With DFT-HSE06, we obtain for Sc6AlN7 (space group Immm) a longest distance from N to its first shell of neighbours of 2.260 Å.

With DFT-r2SCAN, we obtain for InAlN2 (space group Pmn21) a longest distance from N to its first shell of neighbours of 2.176 Å.

With DFT-r2SCAN, we obtain for orthorhombic HfMoZrCN2 (space group No. 63) (external pressure of 4 GPa) a longest distance from N to its first shell of neighbours of 2.327 Å and a change in volume of -1.416 %.

Calculations on triclinic CF5NS2 (space group No. 2) (external pressure of 1 GPa) with r²SCAN+D3(BJ) yield a longest distance from N to its first shell of neighbours of 1.218 Å and a change in volume of -7.806 %.

Calculations on orthorhombic CN (space group No. 58) (+0.5% equibiaxial strain in (010)) with DFT-r2SCAN yield a longest distance from N to its first shell of neighbours of 1.484 Å and a strain normal to the (010) plane of -0.260 %.

With r²SCAN+rVV10, we obtain for monoclinic NiC2N2SeS (space group No. 8) (uniaxially strained by +1.5% along [010]) a longest distance from N to its first shell of neighbours of 1.166 Å and a mean transverse strain of -0.358 %.

With DFT-r2SCAN, we obtain for monoclinic ordered Sc0.25In0.25Al0.5N (space group No. 12) (external pressure of 6 GPa) a longest distance from N to its first shell of neighbours of 2.252 Å and a change in volume of -2.440 %.

With DFT-r2SCAN, we obtain for LaLu3N2Se2F2 (space group Cm) (-0.5% biaxial strain in the (010) plane) a longest distance from N to its first shell of neighbours of 2.347 Å and a strain normal to the (010) plane of 0.272 %.

With DFT-r2SCAN, we obtain for orthorhombic GaAl2N3 (space group No. 44) (-2% equibiaxial strain in (001)) a longest distance from N to its first shell of neighbours of 1.949 Å and a strain normal to the (001) plane of 2.051 %.

With DFT-r2SCAN, we obtain for orthorhombic In7N3As3Sb (space group No. 44) a longest distance from N to its first shell of neighbours of 2.282 Å.

With DFT-HSE06, we obtain for orthorhombic Al3NP2 (space group No. 44) a longest distance from N to its first shell of neighbours of 2.036 Å.

Calculations on orthorhombic SnGe2N4 (space group No. 74) (+1% equibiaxial strain in (010)) with DFT-r2SCAN yield a longest distance from N to its first shell of neighbours of 2.152 Å and a strain normal to the (010) plane of -0.433 %.

Calculations on monoclinic PNO (space group No. 9) (+1% equibiaxial strain in (001)) with DFT-HSE06 yield a longest distance from N to its first shell of neighbours of 1.551 Å and a strain normal to the (001) plane of -0.550 %.

Calculations on orthorhombic Al2NP (space group No. 31) (+1% equibiaxial strain in (001)) with DFT-r2SCAN yield a longest distance from N to its first shell of neighbours of 2.035 Å and a strain normal to the (001) plane of -0.555 %.

Calculations on orthorhombic ScGaAlN3 (space group No. 44) (-2% equibiaxial strain in (001)) with DFT-r2SCAN yield a longest distance from N to its first shell of neighbours of 2.193 Å and a strain normal to the (001) plane of 0.940 %.

With DFT-r2SCAN, we obtain for Sn2CN4 (space group Aea2) (+1.2% uniaxial strain along [001]) a longest distance from N to its first shell of neighbours of 2.044 Å and a mean transverse strain of -0.107 %.

Calculations on gamma-P3N5 (external pressure of 16 GPa) with DFT-r2SCAN yield a longest distance from N to its first shell of neighbours of 1.718 Å and a change in volume of -9.486 %.

Calculations on GaAlB2N4 (space group Cm) (-0.8% biaxial strain in the (100) plane) with DFT-r2SCAN yield a longest distance from N to its first shell of neighbours of 1.898 Å and a strain normal to the (100) plane of 0.369 %.

Calculations on trigonal silver fulminate (AgNCO) (space group No. 148) (external pressure of 8 GPa) with DFT-r2SCAN (remark: doubtful: two programs disagree under PBEsol) yield a longest distance from N to its first shell of neighbours of 1.232 Å.

Calculations on orthorhombic Si2CN4 (space group No. 41) (uniaxially strained by +1.2% along [100]) with DFT-HSE06 yield a longest distance from N to its first shell of neighbours of 1.733 Å and a mean transverse strain of -0.220 %.

Calculations on monoclinic ZnN6 (space group No. 5) (uniaxially strained by +3% along [100]) with DFT-r2SCAN yield a longest distance from N to its first shell of neighbours of 1.222 Å and a mean transverse strain of -1.152 %.

With HSE06+D3, we obtain for orthorhombic CuC2N3 (space group No. 63) (+1% equibiaxial strain in (001)) a longest distance from N to its first shell of neighbours of 1.280 Å.

With DFT-r2SCAN, we obtain for GaAl3N3As (space group Cm) (at 8 GPa) a longest distance from N to its first shell of neighbours of 2.077 Å and a change in volume of -5.121 %.

Calculations on orthorhombic Al3NPAs (space group No. 44) (uniaxially strained by +0.5% along [010]) with DFT-r2SCAN yield a longest distance from N to its first shell of neighbours of 2.035 Å and a mean transverse strain of -0.152 %.

With DFT-r2SCAN, we obtain for monoclinic In4Al2NSbAs4 (space group No. 6) (uniaxially strained by +1% along [100]) a longest distance from N to its first shell of neighbours of 2.336 Å and a mean transverse strain of -0.273 %.

With DFT-r2SCAN, we obtain for monoclinic YScAl2N4 (space group No. 12) (-1.2% equibiaxial strain in (010)) a longest distance from N to its first shell of neighbours of 2.341 Å and a strain normal to the (010) plane of 0.656 %.

Calculations on Zn2PN3 (space group Cmc21) (-1% biaxial strain in the (010) plane) with DFT-r2SCAN yield a longest distance from N to its first shell of neighbours of 1.711 Å and a strain normal to the (010) plane of 0.758 %.

With DFT-r2SCAN, we obtain for orthorhombic YScIn2N4 (space group No. 25) (uniaxially strained by -1% along [001]) a longest distance from N to its first shell of neighbours of 2.413 Å and a mean transverse strain of 0.235 %.

Calculations on Al2B3N5 (space group Imm2) (at 9 GPa) with DFT-r2SCAN yield a longest distance from N to its first shell of neighbours of 1.646 Å and a change in volume of -2.867 %.

Calculations on Y4HfZrN6 (space group C2/m) (-2.4% biaxial strain in the (001) plane) with DFT-r2SCAN yield a longest distance from N to its first shell of neighbours of 2.446 Å and a strain normal to the (001) plane of 1.306 %.